Within HSE06 (partly with r2SCAN force constants) + T-matrix, P on Ga's site in zinc-blende GaAs (F-43m) (charge +2) (remark: not checked against measurements; the defect's scattering is probably a little low; a weak resonance can come from the cell's size) is found to have a resonance frequency for phonon scattering of 3.6 THz.
W(Al) in wurtzite AlN (P6_3mc, #186) (q = +3) was studied in PBEsol (partly with r2SCAN force constants) + T-matrix (remark: not checked against measurements; the defect's scattering is probably a little low; a weak resonance can come from the cell's size), where its resonance frequency for phonon scattering equals 3.2 THz.
Ca on Si's site in β-Si3N4 (P63/m) (charge -2) was studied in r2SCAN + T-matrix (remark: not checked against measurements; the defect's scattering is probably a little low; a weak resonance can come from the cell's size; this method makes the pure crystal's conductivity far too high), where its resonance frequency for phonon scattering equals 2.7 THz.
Within r2SCAN + T-matrix, Sn(C) in diamond (C) (zero net charge) (remark: not checked against measurements) is found to have a resonance frequency for phonon scattering of 6.4 THz.
Mo(B) in c-BN (charge state +1, 2 unpaired electrons) was studied in HSE06 (partly with r2SCAN force constants) + T-matrix (remark: not checked against measurements; the defect's scattering is probably a little low; a weak resonance can come from the cell's size; leaves out scattering by the defect's spin or reorientation; from a small supercell, whose images affect the defect strongly), where its resonance frequency for phonon scattering equals 4.4 THz.
Within HSE06 (partly with r2SCAN force constants) + T-matrix, Fe on Si's site in 4H-SiC (P63mc) (4H polytype, hexagonal (h) Si site, charge -1, 5 unpaired electrons) (remark: not checked against measurements; the defect's scattering is probably a little low; a weak resonance can come from the cell's size; leaves out scattering by the defect's spin or reorientation) is found to have a resonance frequency for phonon scattering of 6.2 THz.
F(i) in diamond cubic Si (q = -1) was studied in r2SCAN + T-matrix (remark: not checked against measurements), where its resonance frequency for phonon scattering equals 2.9 THz.
Within HSE06 (partly with r2SCAN force constants) + T-matrix, Bi(Zn) in B4 ZnO (q = +1) (remark: not checked against measurements; the defect's scattering is probably a little low; a weak resonance can come from the cell's size) is found to have a resonance frequency for phonon scattering of 1.3 THz.
Within PBEsol (partly with r2SCAN force constants) + T-matrix, Al(B) in cubic BAs (F-43m, #216) (zero net charge) (remark: not checked against measurements) is found to have a resonance frequency for phonon scattering of 3.8 THz.
Interstitial Ni in wurtzite GaN (P63mc) (charge +2, 2 unpaired electrons) was studied in PBEsol (partly with r2SCAN force constants) + T-matrix (remark: not checked against measurements; the defect's scattering is probably a little low; a weak resonance can come from the cell's size; leaves out scattering by the defect's spin or reorientation), where its resonance frequency for phonon scattering equals 2.8 THz.
Ca(Ge) in zinc-blende Ge0.5Si0.5 (F-43m, #216) (ordered model, q = -2, Ca relaxed off-site) was studied in HSE06 (partly with r2SCAN force constants) + T-matrix (remark: not checked against measurements; from a small supercell, whose images affect the defect strongly; the real, disordered material conducts heat much less well), where its resonance frequency for phonon scattering equals 1.9 THz.
Within r2SCAN + T-matrix, a vacancy on O's site in monoclinic Ga2O3 (threefold-coordinated O site with two octahedral Ga neighbors, +2 charge state) (remark: not checked against measurements; the defect's scattering is probably a little low; a weak resonance can come from the cell's size; a lower structure may have been missed; this charge state may not be the stable one) is found to have a resonance frequency for phonon scattering of 2.0 THz.